PBEsol run on PtFeNi6 in Fm-3m, cubic finished: magnetization M = 0.86 μ_B/atom
GLLB-SC run on Sr2ZnN2 in I4/mmm, tetragonal, (100)-plane biaxial strain: -2% (remark: doubtful) finished: harmonic mean of the directional hole effective masses = 0.971 m0